Simulation summary

We ran PET-OMat-S (machine-learned potential) on Mg2Pd3Zn4 (C2/m, No. 12) and found that its enthalpy of formation is -0.48 eV atom⁻¹.
When Ti4InGeN2 (P-6m2, No. 187) is calculated with HSE06 (remark: doubtful: it includes the strain energy of another functional's geometry), the enthalpy of formation is -1.21 eV atom⁻¹.
When Ba4Hg2AsP3 (Cm) is calculated with MS1 (remark: doubtful: it includes the strain energy of another functional's geometry), the enthalpy of formation is -0.96 eV atom⁻¹.
We ran PBEsol on Ga4Al2PBi3Sb2 (P1, No. 1) and found that its enthalpy of formation is -0.02 eV atom⁻¹.
We ran r2SCAN on Sn2Ge8Se5STe4 (Amm2, No. 38) and found that its enthalpy of formation is -0.13 eV atom⁻¹.
As measured, Cu2GeS3 (Cc) has a formation enthalpy of -0.39 eV/atom (298 K, EMF). When Cu2GeS3 (Imm2, No. 44) is calculated with MACE-MPA-0 (machine-learned potential), the enthalpy of formation is -0.33 eV atom⁻¹.
When ZrTi2AgN (P4/mmm, No. 123) is calculated with PBEsol, the enthalpy of formation is -0.87 eV atom⁻¹.
When a sheet of NbNi2Te2Se (P21/m) (1 layer) is calculated with MACE-MPA-0 (machine-learned potential) (remark: doubtful: it includes the strain energy of another functional's geometry), the enthalpy of formation is -0.41 eV atom⁻¹.
When CdZnS2 (Pmc21, No. 26) is calculated with PET-OMat-S (machine-learned potential), the enthalpy of formation is -0.72 eV atom⁻¹.
When ScCuGa (Pnma) is calculated with r2SCAN, the enthalpy of formation is -0.57 eV atom⁻¹.
We ran PBEsol on Pd3S2 (R32) and found that its enthalpy of formation is -0.30 eV atom⁻¹.
We ran OFR2 on AlIn3PAsSb2 (Amm2, No. 38) and found that its enthalpy of formation is -0.23 eV atom⁻¹.
When NbRuAu (Cmcm, No. 63) is calculated with PBEsol, the enthalpy of formation is -0.16 eV atom⁻¹.
When AgBSe2 (I-42d, No. 122) is calculated with MS1, the enthalpy of formation is -0.06 eV atom⁻¹.
We ran vdW-DF-cx on MgLa2Al (P4/mmm, No. 123) (remark: doubtful: it includes the strain energy of another functional's geometry) and found that its enthalpy of formation is -0.23 eV atom⁻¹.
When MgCu2Zn3O6 (P31m, No. 157) is calculated with r²SCAN+D3(BJ), the enthalpy of formation is -1.43 eV atom⁻¹.